Simulation summary

Calculations on a 2-atom Ru nanocluster on OH- and H-functionalized Si(100)-(2×1) (one of each per dimer, all OH along one edge of the row) (lowest-energy isomer located, incl. any surface reaction) with DFT-PBEsol (remark: the same calculation in r2SCAN+rVV10 missed its lab check; may include a change of the surface itself; an atom lies within the surface; the lowest form lies wholly beneath the top layer; it reacts with the surface, and a lower structure may well be missing) yield an energy gain per atom on clustering of isolated adatoms (positive if clustering is favorable) of 0.56 eV, an E_f/atom, referenced to the bulk metal of 0.37 eV and an average energy per atom needed to remove all atoms of the cluster from the surface to vacuum as free atoms of 7.40 eV.
Calculations on the Mn_6 cluster on α-cristobalite SiO₂(101) (2.4 OSiMe3/nm², 2.4 OH/nm²) (most favorable adsorption geometry found, cluster unreacted with the surface) with r²SCAN+rVV10 (remark: this method missed its lab check; an atom lies within the surface; may include a change of the surface itself; includes the cost of raising sunken adatoms to the surface; rests on an intact structure that is metastable against reacting with the surface; its magnetic state differs between methods) yield an energy gain per atom on clustering of isolated adatoms (positive if clustering is favorable) of 1.12 eV and a detachment energy of one atom to an isolated adatom of 1.49 eV.
Calculations on a 3-atom Pd cluster on β-Si3N4(10-10) with 4.5 NH2 and 4.5 NH per nm² (lowest form found, unreacted with the surface) with rev-vdW-DF2 (remark: the same calculation in r2SCAN+rVV10 missed its lab check; may include a change of the surface itself) yield an energy gain per atom on clustering of isolated adatoms (positive if clustering is favorable) of 0.51 eV, a detachment energy of one atom to an isolated adatom of 1.06 eV, an E_f/atom, referenced to the bulk metal of 1.84 eV and an average energy per atom needed to remove all atoms of the cluster from the surface to vacuum as free atoms of 2.18 eV.
Calculations on Mg cluster with 2 atoms on Ir(111) (most favorable adsorption geometry found, cluster unreacted with the surface) with r²SCAN+rVV10 (remark: this method missed its lab check) yield an energy gain per atom on clustering of isolated adatoms (positive if clustering is favorable) of -0.09 eV, a detachment energy of one atom to an isolated adatom of -0.19 eV, an E_f/atom, referenced to the bulk metal of -1.08 eV and an average energy per atom needed to remove all atoms of the cluster from the surface to vacuum as free atoms of 2.90 eV.